Na4HgP2 [R-3m], -1.5% uniaxial strain along [0001] by PBEsol -> mean transverse strain 0.290 %
Y3Pd2Al7 [R-3m], under uniaxial strain of -1% in the [0001] direction by r²SCAN -> mean transverse strain 0.260 %
Cr5Ge3C [P63/mcm], under uniaxial strain of -3.6% in the [0001] direction by PBEsol -> mean transverse strain 0.859 %
zircon-type ytterbium arsenate, under uniaxial strain of -1.5% in the [001] direction by HSE06 -> mean transverse strain 0.498 %
Y3ScO6 [R-3], under uniaxial strain of +3% in the [0001] direction by HSE06 -> mean transverse strain -0.935 %
ordered Mg0.5Zn0.5O [P3m1], under uniaxial strain of -1.5% in the [11-20] direction by r²SCAN -> mean transverse strain 0.517 %
InGaPSb [R3m], under uniaxial strain of -1.5% in the [11-20] direction by r²SCAN -> mean transverse strain 0.349 %
Zr3Au2In [P4/mmm], under uniaxial strain of -1% in the [001] direction by r²SCAN -> mean transverse strain 0.422 %
Pb3Cd2S3Te2 [R3m], +1.5% uniaxial strain along [1-100] by HSE06 -> mean transverse strain -0.493 %
ordered Al0.5Ga0.5N [P3m1], under uniaxial strain of -1.2% in the [0001] direction by PBEsol -> mean transverse strain 0.247 %
La2YScO6 [P-6m2], under uniaxial strain of -2% in the [0001] direction by HSE06 -> mean transverse strain 0.392 %
HfTa2Ge2 [P4/mbm], under uniaxial strain of +2% in the [110] direction by r²SCAN -> mean transverse strain -0.538 %
RhPt8 [I4/mmm], under uniaxial strain of +1.5% in the [001] direction by r²SCAN -> mean transverse strain -0.590 %
Pd20AgAu3 [I4/mmm], under uniaxial strain of +1.6% in the [110] direction by r²SCAN -> mean transverse strain -0.698 %
La3YLu2O9 [P3m1], under uniaxial strain of +0.5% in the [0001] direction by HSE06 -> mean transverse strain -0.122 %
Al2B6N5P3 [P3m1], under uniaxial strain of -2% in the [1-100] direction by r²SCAN -> mean transverse strain 0.392 %
HfSn4Se10 [P-3m1], -3% uniaxial strain along [1-100] by HSE06+D3 -> mean transverse strain 0.762 %
HfNbS4 [P-3m1], +1.6% uniaxial strain along [1-100] by r2SCAN+rVV10 -> mean transverse strain -0.308 %
FeMn3Ni3 [R3m], -0.8% uniaxial strain along [0001] by r²SCAN -> mean transverse strain 0.163 %
Ag8In3Sn [R3m], under uniaxial strain of +1% in the [0001] direction by r²SCAN -> mean transverse strain -0.324 %
CaCoRuGe2 [I-4m2], under uniaxial strain of +0.8% in the [001] direction by r²SCAN -> mean transverse strain -0.210 %
Al5PAs4 [R-3m], +2.4% uniaxial strain along [0001] by r²SCAN -> mean transverse strain -0.591 %
A-type yttrium oxide [P-3m1], under uniaxial strain of -1.2% in the [1-100] direction by HSE06 -> mean transverse strain 0.553 %
FeGa4Al [I4/mcm], +1% uniaxial strain along [110] by PBEsol -> mean transverse strain -0.246 %